{"formula": "CoNiPt2", "sg": "Cmmm, orthorhombic", "case": "-0.75% (100) biaxial strain", "xc": "DFT-PBE", "remark": "not the ground state", "density of states within about 0.4 eV of the Fermi level [states/eV per atom]": 1.496, "largest spin moment on one atom [μB]": 1.842}